Calculated properties

Calculations on the copper-vacancy pair (Cu_Zn–V_O) in wurtzite zinc oxide (charge 0, spin 1/2, about Cs symmetry, nucleus: Cu with 3 O at 1.91 to 1.95 Å, part of the defect and with the most spin) with DFT-HSE06 (remark: transition-metal guests' couplings missed their lab check; this charge is never the stable one; the orbital term is left out, and may be large) yield an axial ⁶³Cu hyperfine coupling b (A∥ = a + 2b) of -269 MHz.

With r²SCAN ΔSCF on r²SCAN+rVV10 geometries, we obtain for a C atom (in C12H33N4Ti; bonded to 3 H and N; one of 4 alike) of reacted Ti(NEtMe)4 (turned into C12H33N4Ti (with H from the slab, on O)) on SiO2(101) (α-cristobalite, single SiOH: 4.9 nm⁻²) (at a coverage of 0.61/nm²) (remark: not checked against measurements; other products may be lower) a core-level C 1s binding-energy shift (relative to C bonded to 3 H and N in gaseous Ti(NEtMe)4, a mean over 4 such atoms) of 0.02 eV, an initial-state part of the C 1s shift (relative to C bonded to 3 H and N in gaseous Ti(NEtMe)4, a mean over 4 such atoms) of 0.59 eV and a final-state (screening) part of the C 1s shift (relative to C bonded to 3 H and N in gaseous Ti(NEtMe)4, a mean over 4 such atoms) of -0.57 eV.

Calculations on the gas-phase ligand exchange Al(C2H5)2(CH3) + Al(CH3)3 → Al(C2H5)(CH3)2 + Al(C2H5)(CH3)2 with PW6B95-D3(BJ)//ωB97X-D3(BJ) (remark: not checked against measurements) yield a reaction enthalpy at 298 K of -0.3 kJ/mol.

Calculations on CH2CH2OH on Cp-precovered Mo(110) (2.3 Cp/nm²) (periodic surface cell of 1.75 square nanometres) with rev-vdW-DF2 yield a O-H bond length within the adsorbate of 0.99 Å.

With DD-PBE0 on HSE06 geometries, we obtain for the arsenic-tellurium pair (As_Ga–Te_As) in zinc-blende gallium arsenide [F-43m, cubic] (charge 0, spin 1/2, about C3v symmetry, nucleus: Ga with 4 As at 2.45 to 2.46 Å, 3.18 Å from the atom with the most spin, mean of 3 alike) a net spin on the atom (in its Voronoi cell) of 0.012 electrons.

Calculations on an ordered monolayer of the silanetriol C7H10O3Si (O-H* + R-Si(OH)3 → O-Si(OH)2R* + H2O, R = benzyl) on 4H-SiC(0001) surface with 1 ML OH (one per outermost Si atom) (3.49 × 10¹⁴ molecules/cm², 2 per cell) with rev-vdW-DF2 (remark: on the hexagonally stacked one of this polytype's two terraces; the silanes aren't cross-linked) yield a mean number of bonds to the surface of 1 per molecule and a mean bond length from the molecule's Si to the surface's O of 1.65 Å.

With ωB97X-D3(BJ), we obtain for the transition state of the gas-phase protolysis Mo((CH3)3CN)2Cl2 + HCOOH → Mo((CH3)3CN)2(HCOO)Cl + HCl (on the singlet potential energy surface) a magnitude of the imaginary frequency of 103 cm-1 and a total Hirshfeld charge on the first reactant's atoms of 0.11 e.

With harmonic transition-state theory on r²SCAN+rVV10//rev-vdW-DF2, we obtain for the elementary step chd* → cyclo[CH2CHCHCHCHCH]* + H* on Ir(111) with coadsorbed PF3 at 2.9 per nm² (1.03 nm² cell, chd: 1,3-cyclohexadiene) (remark: the same calculation in rev-vdW-DF2 missed its lab check on clean surfaces' barriers; any barrier to entering the layer is left out; may be too fast, as any rise to the separated fragments isn't counted) a log10 of the reaction probability per collision from the gas (300 °C, if the layer doesn't block it) of 0.0.

With r²SCAN+rVV10, we obtain for a surface Ti atom (bonded to 5 N, and to Al of the adsorbate; 0.1 Å below the adsorbate-free surface's top heavy atom) beside the adsorbed product of the step AlMe3 → AlMe2* + Me* on bare (100) face of TiN (at a coverage of 0.86/nm²) (remark: the program warned about the relaxation's electronic state; the product may have lower forms) a shortest bond length Ti-N of 2.02 Å, a longest bond length Ti-N of 2.24 Å and a bond length Ti-Al (to the adsorbate) of 2.69 Å.

Calculations on the reaction GeH3SiH3(g) + H* → GeH3* + SiH4(g) (exchange with a surface group; the molecule's Ge atom gives one of its own H atoms to the leaving group, and takes the surface's) at a surface Si atom on H-terminated Si(110) (computational cell spanning 1.25 nm^2) with r²SCAN+rVV10 yield a change in the cell's outward dipole (after the step, with any gaseous product gone, from the surface before the step) of -0.02 e Å.

Calculations on the hafnium-yttrium pair (Hf_La–Y_La) in hexagonal lanthanum oxide (ground-state structure at each charge state q) with DD-r²SCAN (remark: the supercell may bias an open shell's anisotropy; not checked against measurements) yield a lowest principal value of the elastic dipole (positive if it expands the crystal) (charge 0) of -13.3 eV, a middle principal value of the elastic dipole (positive if it expands the crystal) (charge 0) of -8.4 eV and a highest principal value of the elastic dipole (positive if it expands the crystal) (charge 0) of -0.8 eV.

Calculations on an O vacancy with added 2 H near the interface of amorphous Al2O3 on β-Ga2O3(-201) (3.3 Å into the β-Ga2O3 from interface 1) with HISS (remark: one site in one model; not checked against measurements) yield a binding energy (positive if bound) relative to 2 free H atoms (charge +1 before and after) of 3.64 eV, a binding energy (positive if bound) relative to 2 free H atoms (charge 0 before and after) of 4.10 eV and a binding energy (positive if bound) relative to 2 free H atoms (Fermi level at the CBM of β-Ga2O3) of 4.10 eV.

Calculations on Al on Hf's site next to a vacancy of O in monoclinic HfO2 [P21/c] (on the O site with 4 Hf neighbours at a mean 2.20 Å, net spin 0 μB at charge -1 and 1 μB at charge -2) with DFT-r2SCAN (remark: the pair isn't bound at some charges; one charge would lose its carrier to a band; the host also self-traps holes; such values missed their lab check) yield an emission width at 0 K (hole capture at charge -2) of 0.47 eV.

With B2GP-PLYP-D3(BJ)//ωB97X-D3(BJ), we obtain for gaseous TiCl3(dmae) (name: trichloro(2-dimethylaminoethoxo)titanium) (remark: not checked against measurements) a vertical ionization energy of 10.12 eV, an adiabatic ionization energy (the cation is rearranged) of 8.24 eV, a vertical electron affinity of 1.33 eV, an adiabatic electron affinity of 1.91 eV and an anion vertical detachment energy of 2.32 eV.

With CCSD(T)//ωB97X-D3(BJ), we obtain for the gas-phase dissociative electron attachment e⁻ + Pt(MeCp) → Pt⁻ + MeCp (remark: not checked against measurements) a thermochemical threshold energy at 0 K of 0.58 eV.

With HSE06 on r²SCAN geometries, we obtain for an O atom (bonded to 3 In and 1 Ga; 3.18 Å from the defect) at an O vacancy (charge +2; the missing O was bonded to 3 In; nearest metals In at 2.4 Å, In at 2.6 Å, In at 2.8 Å, In at 2.8 Å and Ga at 2.9 Å) in amorphous oxide of In and Ga in the atomic ratio 3:1 (remark: such values missed their lab check; a learned potential made the glass) a quadrupole coupling C_Q of ¹⁷O of 4.05 MHz.

With HSE06 ΔSCF on r²SCAN geometries, we obtain for an In atom (neighbours O at 2.15, 2.18, 2.18 and 2.25 Å; H at 1.68 Å; nearest metal Ga at 2.84 Å; 1.68 Å from the defect) at an O vacancy holding one H (charge -1; as H on metal; the missing O was bonded to 1 In and 2 Ga; nearest metals Ga at 1.4 Å, Ga at 1.6 Å, In at 2.4 Å, Ga at 2.8 Å and Ga at 3.4 Å) in amorphous In-Ga oxide (In:Ga = 1:5) (remark: not checked against measurements; a learned potential made the glass; metals trap two of the electrons, and in HSE06 such forms are almost never as stable as charge +1; without the cell's charged background, about 0.2 eV higher per unit of positive charge) a core-level In 3d binding-energy shift (relative to its element's mean in the defect-free film) of -0.28 eV.

With DFT-HSE06, we obtain for substitutional ruthenium on the titanium site (Ru_Ti) in rutile titanium dioxide (charge +1, spin 3/2, about D2h symmetry, nucleus: O with 1 Ru at 1.93 Å and 2 Ti at 2.00 to 2.02 Å, 1.93 Å from the atom with the most spin, mean of 4 alike) an isotropic ¹⁷O hyperfine coupling a of -3.67 MHz, an axial ¹⁷O hyperfine coupling b (A∥ = a + 2b) of 4.92 MHz, a quadrupole coupling eQVzz/h of ¹⁷O of -3.62 MHz, a field-gradient asymmetry η of 0.74, a net spin on the atom (in its Voronoi cell) of 0.155 electrons and a net s spin on the atom (in its PAW sphere) of 0.002 electrons.

Calculations on a C atom (bonded to 3 H and Al; one of 3 alike) of intact adsorbed AlMe3 on (0001) face of beta-Si3N4 bearing 6.0 OH and 6.0 NH species per square nanometre (at a coverage of 0.67/nm²) with r²SCAN ΔSCF on r²SCAN+rVV10 geometries (remark: not checked against measurements; the surface is metastable, as it has a lower form) yield a core-level C 1s binding-energy shift (relative to C bonded to 3 H and Al in gaseous AlMe3) of -0.98 eV, an initial-state part of the C 1s shift (relative to C bonded to 3 H and Al in gaseous AlMe3) of 0.03 eV and a final-state (screening) part of the C 1s shift (relative to C bonded to 3 H and Al in gaseous AlMe3) of -1.01 eV.

Calculations on La- and F-doped o-Hf0.5Zr0.5O2 (Pca2₁), La on 3.12% of cation sites and F on 1.56% of anion sites (zero external stress, random alloy modelled by one Zr16Hf15LaO63F SQS) with r²SCAN+rVV10 yield a mean polar displacement of the anions from their fluorite sites of 0.283 Å.

Calculations on Re single atom on pristine 1T-phase PtS2 monolayer, free-standing with RPBE on r²SCAN+rVV10 geometries (remark: the same calculation in r2SCAN+rVV10 missed its lab check; may not be converged) yield an energy relative to the free atom (at the transition state for passing through) of -2.59 eV.

With HSE06 on r²SCAN geometries, we obtain for AlP (F-43m) with 6.25% of the Al atoms replaced by Ge (1.5×10²¹ cm⁻³) (non-SOC calculation, ordered array of neutral impurities, host at its undoped r2SCAN lattice constants) (remark: not checked against measurements; one dopant per cell can't show mixed charge states) a number of free electrons per dopant of 1.

Calculations on an H-occupied O vacancy in amorphous In-Sn oxide with In:Sn = 9:1 (site-averaged value) with HSE06 (relaxed in HSE06) (remark: a learned potential made the glass; not checked against measurements; in r2SCAN it would probably ionise first at most sites) yield a lowest single-hop barrier (charge +1, from H on metal to a hydroxyl) of 1.34 eV and a lowest single-hop barrier (charge +1, H moves among the metals) of 1.40 eV.

Calculations on an O atom (bonded to 4 In; 3.41 Å from the defect) at interstitial H (charge -1; as a hydroxyl; nearest metals In at 2.6 Å, In at 2.7 Å, In at 2.7 Å, In at 2.9 Å and In at 3.5 Å) in amorphous In2O3 (a-In2O3) with DFT-r2SCAN (remark: not checked against measurements; a learned potential made the glass; it may ionize in a larger cell; metals trap two of the electrons, and in HSE06 such forms are almost never as stable as charge +1; includes a lasting rearrangement of the glass; without the cell's charged background, about 0.2 eV higher per unit of positive charge; with the core hole its sign may differ) yield an initial-state O 1s binding-energy shift (relative to its element's mean in the defect-free film) of 0.18 eV and an initial-state O 1s binding-energy shift (relative to the same atom without the defect) of -0.18 eV.

Calculations on interstitial C next to a vacancy of V in Al3V [I4/mmm] (D022 structure) with DFT-PBEsol (remark: not checked against measurements; probably only metastable against splitting into two defects) yield a formation energy relative to that of C's most stable site (extreme Al-rich limit, where a native defect costs no energy) of 0.57 eV, a formation energy relative to that of C's most stable site (extreme V-rich limit, where a native defect costs no energy) of 2.82 eV and a formation energy relative to that of C's most stable site (chemical potentials midway between their two extremes) of 1.69 eV.

Calculations on substitutional gallium on the phosphorus site (Ga_P) in zinc-blende indium phosphide [F-43m, cubic] (charge -1, spin 1/2, about C1 symmetry, nucleus: In with 3 P at 2.55 to 2.58 Å and 1 Ga at 2.68 Å, 2.68 Å from the atom with the most spin) with DD-PBE0 on HSE06 geometries yield a net spin on the atom (in its Voronoi cell) of 0.193 electrons.

With RPBE on r²SCAN geometries, we obtain for vacancy-mediated migration of potassium in PtAl2 (platinum dialuminide) [Fm-3m, cubic] (on the Al sublattice, in a pair with one Al vacancy) (remark: not checked against measurements; activation energies built on it missed their lab check) a migration barrier (in all three dimensions) of 1.43 eV.

Calculations on the reaction HCOOH* → CHOH* + O* on Ru(0001) precovered with 2.9 tmm per nm² (1.02 nm² cell, tmm: trimethylenemethane) with harmonic transition-state theory on RPBE//rev-vdW-DF2 (remark: the barrier may be too high, as the path starts above the reactants' lowest state) yield a log10 of the reaction probability per collision from the gas (300 °C, if the layer doesn't block it) of -22.9.

With DFT-HSE06, we obtain for the cadmium-zinc pair (Cd_Ga–Zn_Ga) in wurtzite gallium nitride [P63mc, hexagonal] (ground-state structure at each charge state q) (remark: not checked against measurements) a lowest principal value of the elastic dipole (positive if it expands the crystal) (charge -1, Fermi level at the valence band top) of 7.6 eV, a middle principal value of the elastic dipole (positive if it expands the crystal) (charge -1, Fermi level at the valence band top) of 13.9 eV and a highest principal value of the elastic dipole (positive if it expands the crystal) (charge -1, Fermi level at the valence band top) of 16.6 eV.

With harmonic transition-state theory on RPBE//rev-vdW-DF2, we obtain for the reaction cyclo[CH(SiCl)CHCHCHCH]* → (Cp)* + SiCl* on Sc/Si-terminated ScSi(010) (axes c < a < b) (remark: a bond is so stretched that an adsorbate may be little more than its pieces; the path may rise further; only an estimate, as no saddle converged) a log10 of the backward rate constant in s⁻¹ (300 °C, per site at unit coverages) of -9.7.

Calculations on the etch step *OH + *OH → *O + H2O(g) (H2O forming from OH and a neighbouring OH; once the site has reacted with 2 HF) on bare (001) surface of monoclinic ZrO2 (lateral cell size: 1.07 nm²) with HSE06-D3(BJ)//r²SCAN+rVV10 (remark: the initial surface may have a lower form; the surface is metastable, as it has a lower form) yield a calculated gap of the thin slab with its surface states (before the step) of 5.07 eV, a highest occupied level of the slab (before the step, relative to vacuum) of -8.15 eV and a lowest unoccupied level of the slab (before the step, relative to vacuum) of -3.08 eV.

With DD-PBE0 on HSE06 geometries, we obtain for the nitrogen-vacancy pair (N_O–V_In) in InGaZnO4 (IGZO) [P2/m, monoclinic] (Ga and Zn ordered in rows, charge +1, spin 1/2, on the In site with 6 O at a mean 2.19 Å and the O site with 1 Ga and 3 In at a mean 2.15 Å, about C1 symmetry, nucleus: Zn with 4 O at 1.93 to 2.16 Å, 3.84 Å from the atom with the most spin) a quadrupole coupling eQVzz/h of ⁶⁷Zn of 31.3 MHz and a net spin on the atom (in its Voronoi cell) of 0.003 electrons.